Simulation summary

Ca2IrAuN (P4/mmm) by DFT-r2SCAN -> VLT (10 nm film) 34 %
VNiPt (Pmmm) by DFT-r2SCAN -> Vzz at the Pt nucleus 10.9 ×10²¹ V/m², quadrupole asymmetry parameter for platinum 0.71
NiTe4O12 (P1) by r2SCAN+U shifted to the HSE06 gap -> α at 589 nm (direct transitions only) 6.4 per μm
ScNi2RhB (P4/mmm) by DFT-r2SCAN -> elastic constant C44 16.0 GPa
BaAuIn2 (Cmcm) by DFT-r2SCAN -> Vzz at the Au nucleus 9.47 ×10²¹ V/m², quadrupole asymmetry parameter for gold 0.67
FeNi3 (P4/mmm) by r2SCAN+SOC -> m_orb(Fe) for M ∥ c 0.053 μ_B, orbital moment of Fe for a-axis magnetisation 0.049 μ_B
Sc2Zr8O19 (P-4m2) by DFT-r2SCAN -> Fröhlich α (holes) 5.66
thallium lead iodide (Cmcm) by HSE06+SOC -> Seebeck coefficient Sa of the undoped material at 900 K -895 μV K⁻¹, Sb (undoped, 900 K) -738 μV K⁻¹, intrinsic Seebeck coefficient along the c axis at 900 K -350 μV K⁻¹
Ca5Si2P (I4/mcm) by DFT-r2SCAN -> atomic volume 25.7 Å³/atom
Bi2Te2Se/zirconium nitride bromide vdW heterojunction by r2SCAN+rVV10 with HSE06 band edges -> conduction band lineup (Bi2Te2Se measured from ZrNBr) -0.645 eV
HgAs2 (P-3m1) by r2SCAN+rVV10 -> Vzz at the Hg nucleus -0.38 ×10²¹ V/m², quadrupole asymmetry parameter for mercury 0.00, modulus of the mercury nuclear quadrupole coupling e²Qq/h 3.51 MHz, frequency of the uppermost Hg NQR line 1.76 MHz
alpha-quartz-type gallium arsenate (P3_121) by DFT-r2SCAN -> root-mean-square displacement of Ga along one axis at 0 K 0.040 Å, root-mean-square displacement of As along one axis at 0 K 0.037 Å, root-mean-square displacement of O along one axis at 0 K 0.062 Å
ScNiIrSi2 (I-4m2) by DFT-r2SCAN -> quadrupole asymmetry parameter for nickel 0.19
Sr2IrPtAl4 (Amm2), 193Ir Mössbauer spectrum by DFT-r2SCAN -> QS(Ir) 3.60 mm/s, Vzz at the Ir nucleus 23.3 ×10²¹ V/m², quadrupole asymmetry parameter for iridium 0.10
kesterite copper magnesium tin selenide by GW (G0W0@HSE06) -> computed Eg^dir 1.28 eV, computed band gap including spin-orbit coupling 1.25 eV, computed lowest direct energy gap with spin–orbit effects 1.25 eV
ScTaMn4 (R3m) by r2SCAN+SOC -> m_orb(Sc) for M ∥ c -0.008 μ_B, m_orb(Ta) for M ∥ c -0.019 μ_B, orbital moment of Sc for a-axis magnetisation -0.014 μ_B, orbital moment of Ta for a-axis magnetisation -0.036 μ_B
Rh3Ir (P4/mmm), 193Ir Mössbauer spectrum by DFT-r2SCAN -> QS(Ir) 0.12 mm/s, Vzz at the Ir nucleus 0.81 ×10²¹ V/m², quadrupole asymmetry parameter for iridium 0.00
Nb4VS8 (P6_3/mmc), neutral Nb monovacancy (v_Nb), 2b site (0, 0, 0.25), under Nb-rich conditions by DFT-r2SCAN (remark: ends as V on Nb's site beside a vacancy of V) -> change in net magnetisation -3.5 μ_B
Rb2CuV2O4(PO4)2 (P2_1/c) by DFT-r2SCAN -> root-mean-square displacement of Rb along one axis at 0 K 0.055 Å, root-mean-square displacement of Cu along one axis at 0 K 0.043 Å, root-mean-square displacement of V along one axis at 0 K 0.043 Å, root-mean-square displacement of P along one axis at 0 K 0.041 Å, root-mean-square displacement of O along one axis at 0 K 0.064 Å
Sc2Co2Si (Immm) by DFT-r2SCAN -> width of the magnon spectrum 750 meV, spin wave stiffness D 1410 meV Å², exchange stiffness coefficient 7.1 pJ/m
FeAs4 (C2/m) by HSE06+SOC -> intrinsic charge-carrier density (ni, 300 K) 2.3e+13 cm^-3
Sr4PtAg (C2/c) by DFT-r2SCAN -> Vzz at the Pt nucleus 7.18 ×10²¹ V/m², quadrupole asymmetry parameter for platinum 0.26
Tl2CdSnS4 (I-42m) by r2SCAN+rVV10 -> root-mean-square displacement of Tl along one axis at 298 K 0.200 Å, root-mean-square displacement of Cd along one axis at 298 K 0.169 Å, root-mean-square displacement of Sn along one axis at 298 K 0.120 Å, root-mean-square displacement of S along one axis at 298 K 0.130 Å
R-3m GeSb2Te4(0001) on Pm-3m LaAlO3(110) by r2SCAN+rVV10 with HSE06 band edges (remark: this method missed its lab check) -> conduction band lineup (GeSb2Te4 measured from LaAlO3) -2.13 eV